Computed values

When Pd substituting for Ni in LaNiO2 (P4/mmm) (1 in 8) is calculated with PBEsol, the density of states within about 0.4 eV of the Fermi energy is 0.228 states/eV per atom, the total spin magnetic moment of the cell is 0.100 μB and the largest local spin magnetic moment μ_spin is 0.664 μB.

We ran HSEsol+SOC on rhombohedral barium fluosilicate(11-20) surface (R-3m) (d_slab = 10.8 Å) and found that its electron affinity (EA) is 1.12 eV.

When TaNb2W3 (P4/mmm) is calculated with HISS+SOC, the calculated band gap is 0.00 eV.

We ran PBEsol on Va_Zn⁰ in rhombohedral Ir2PdSc4Zn (R-3m) (vs. pure elements, 32 atoms/cell) and found that its defect formation energy is 0.58 eV.

When the (010) surface of Nb8Ir (Fmmm) (9.7 Å film) is calculated with r²SCAN+SOC, the density of states within about 0.2 eV of the Fermi energy is 0.925 states/eV per atom.

When Ga2Al3As2Sb3 (R3m) is calculated with HSE12s, the calculated band gap is 0.48 eV.

We ran PBEsol on Ca6Mg2O (Fm-3m) and found that its formation energy per atom is -0.66 eV per atom.

When orthorhombic ordered PbSe0.75Te0.25(100) surface (Imm2) (d_slab = 9.3 Å) is calculated with PET-MAD-S 1.6 (machine-learned potential), the surface energy γ is 0.26 J m⁻².

When Va_Al⁰ in orthorhombic ordered CaGa0.5Al0.5 (Cmcm) (32 atoms per supercell) is calculated with HSE06, the density of states within about 0.4 eV of the Fermi energy is 0.463 states/eV per atom.

When triclinic CdIn2SeTe3 (P1) is calculated with HSE06, the calculated largest eigenvalue gap in the neighborhood of the Fermi level is 1.694 eV and the calculated gap between the highest occupied and lowest unoccupied levels is 1.694 eV.

We ran r²SCAN+D3(BJ) on beta-silyl rubidium(001) surface (d_slab = 13.2 Å) and found that its electron affinity (EA) is 2.06 eV.

We ran PBEsol on cubic H6IrK2Na(110) surface (Fm-3m) (d_slab = 11.3 Å) and found that its calculated band gap is 2.10 eV.

When tetragonal AgF4La(101) surface (P4/mmm) (d_slab = 9.9 Å) is calculated with HISS, the electron affinity (EA) is 2.39 eV.

We ran r2SCAN on orthorhombic BaSc2Te4 (Cmcm) and found that its cell length a is 4.357 Å, its cell parameter along the b axis is 14.11 Å and its c-axis lattice parameter is 14.79 Å.

When cubic Al12Ti (Im-3) is calculated with r2SCAN, the cell length a is 7.598 Å, the theoretical density is 2.813 g/cm3, the mean nearest-neighbour (NN) spacing is 2.739 Å and the smallest interatomic separation is 2.739 Å.

We ran PBEsol on cubic Cs2F6IrK(110) surface (Fm-3m) (d_slab = 6.4 Å) and found that its surface energy γ is 0.32 J m⁻².